First-principles data

We ran DFT (r2SCAN) on CdS in P63mc (wurtzite structure, in tension along [10-10], other stresses relaxed) (remark: this method missed its lab check) and found that its ratio of the ideal strength to the Young's modulus is 0.195.